{"compound": "CuAl2-type iron digermanide", "system": "(101) face, film 9.4 angstroms in thickness", "method": "MACE-MPA-0 (machine-learned potential)", "remark": "not the ground state", "surface energy [J/m2]": 1.02}
{"compound": "4H-copper", "system": "(0001) face, film 4.2 angstroms in thickness", "method": "PBE+D3", "remark": "doubtful: it includes the strain energy of another functional's geometry", "surface energy [J/m2]": 2.06, "expt.": "Cu (Fm-3m): mean surface energy 1.725 J/m² (crystal-vapor)"}
{"compound": "Ga2Al3P4As", "space_group": "R3m", "system": "(11-20) surface, 3.9 Å film", "method": "PET-OMat-S (machine-learned potential)", "surface energy [J/m2]": 0.62}
{"compound": "ordered Zr0.5Ti0.5O2", "space_group": "I-4m2", "system": "(100) face, film 7.8 angstroms in thickness", "method": "GGA-PBE", "surface energy [J/m2]": 0.57}
{"compound": "hexagonal titanium diboride", "system": "(11-20) face, film 10.6 angstroms in thickness", "method": "r²SCAN", "surface energy [J/m2]": 4.22}
{"compound": "tetraindium tritelluride (In4Te3)", "space_group": "R-3m", "system": "(10-11) face, film 3.7 angstroms in thickness", "method": "r²SCAN", "remark": "doubtful: it includes the strain energy of another functional's geometry", "surface energy [J/m2]": 0.38}
{"compound": "HfMoCN", "space_group": "P3m1", "system": "(11-20) face, film 8.9 angstroms in thickness", "method": "GGA-PBEsol", "surface energy [J/m2]": 2.92}
{"compound": "rock-salt hafnium nitride", "space_group": "Fm-3m", "system": "(001) face, film 15.9 angstroms in thickness", "method": "r²SCAN", "remark": "doubtful: it includes the strain energy of another functional's geometry", "surface energy [J/m2]": 1.76}
{"compound": "WSn2 intermetallic", "space_group": "P6_222", "system": "(0001) face, film 12.5 angstroms in thickness", "method": "r²SCAN", "surface energy [J/m2]": 0.94}
{"compound": "PtSn4 intermetallic", "space_group": "Ccce", "system": "(001) face, film 6.5 angstroms in thickness", "method": "r²SCAN", "remark": "doubtful: it includes the strain energy of another functional's geometry", "surface energy [J/m2]": 0.61}
{"compound": "potassium sodium selenide KNaSe", "space_group": "Pnma", "system": "(100) face, film 8.1 angstroms in thickness", "method": "GGA-PBE", "surface energy [J/m2]": 0.40}
{"compound": "orthorhombic ruthenium diboride", "system": "(100) face, film 5.7 angstroms in thickness", "method": "GGA-PBEsol", "surface energy [J/m2]": 2.88}
{"compound": "cesium hexafluorobismuthate (CsBiF6)", "space_group": "R-3", "system": "(11-20) face, film 8.2 angstroms in thickness", "method": "PBE+D3(BJ)", "remark": "doubtful: it includes the strain energy of another functional's geometry", "surface energy [J/m2]": 0.16}
{"compound": "RuFe2Pd intermetallic", "space_group": "P4/mmm", "system": "(110) face, film 6.3 angstroms in thickness", "method": "MACE-MPA-0 (machine-learned potential)", "remark": "not the ground state", "surface energy [J/m2]": 1.72}
{"compound": "ilmenite-type zinc metagermanate", "system": "(11-20) face, film 7.5 angstroms in thickness", "method": "MACE-MPA-0 (machine-learned potential)", "surface energy [J/m2]": 0.97}
{"compound": "rock-salt lead(II) sulfide", "system": "(001) face, film 14.8 angstroms in thickness", "method": "PET-MAD-S 1.6 (machine-learned potential)", "surface energy [J/m2]": 0.26}
{"compound": "HInO2", "space_group": "Pmn2_1", "system": "(100) face, film 9.9 angstroms in thickness", "method": "PBEsol+D3(BJ)", "remark": "doubtful: it includes the strain energy of another functional's geometry", "surface energy [J/m2]": 1.53}
{"compound": "AlN", "space_group": "Fm-3m", "system": "(110) surface, 5.7 Å film", "method": "SCAN", "remark": "doubtful: it includes the strain energy of another functional's geometry", "surface energy [J/m2]": 3.40}
{"compound": "scandia (Sc2O3)", "space_group": "R-3", "system": "(11-20) face, film 10.7 angstroms in thickness", "method": "MACE-MPA-0 (machine-learned potential)", "surface energy [J/m2]": 1.33}
{"compound": "vanadium aluminum carbide MAX phase", "space_group": "P6_3/mmc", "system": "(11-20) face, film 7.2 angstroms in thickness", "method": "PET-OMat-S (machine-learned potential)", "surface energy [J/m2]": 2.83}
{"compound": "magnesium nickel fluoride MgNiF4", "space_group": "Cmmm", "system": "(100) face, film 13.2 angstroms in thickness", "method": "MACE-MPA-0 (machine-learned potential)", "surface energy [J/m2]": 0.76}
{"compound": "Sn2GePb", "space_group": "P3m1", "system": "(11-20) face, film 9.2 angstroms in thickness", "method": "GGA-PBEsol", "remark": "doubtful: it includes the strain energy of another functional's geometry", "surface energy [J/m2]": 0.37}
{"compound": "silver cerium yttrium selenide Ag2CeYSe4", "space_group": "C2/m", "system": "(100) face, film 12.3 angstroms in thickness", "method": "PET-OMat-S (machine-learned potential)", "surface energy [J/m2]": 0.11}
{"compound": "scheelite-type LuVO4", "space_group": "I41/a", "system": "(001) surface, 11.0 Å film", "method": "vdW-DF2", "remark": "doubtful: it includes the strain energy of another functional's geometry", "surface energy [J/m2]": 0.71}